First-principles data

NbC [Fm-3m, No. 225], zinc at the carbon position, rich limits from the elemental reference phases or the onset of spontaneous vacancy formation, neglecting secondary compound phases by optB86b-vdW on r2SCAN geometries (remark: not checked against measurements) => solution energy (Nb-rich, Zn from bulk Zn) 3.07 eV, solution energy (C-rich, Zn from bulk Zn) 3.19 eV
RhSi [Pnma, No. 62], beryllium at the rhodium position, rich limits from the elemental reference phases or the onset of spontaneous vacancy formation, neglecting secondary compound phases by PBEsol on r2SCAN geometries (remark: not checked against measurements) => solution energy (Rh-rich, Be from bulk Be) 2.20 eV, solution energy (Si-rich, Be from bulk Be) 0.43 eV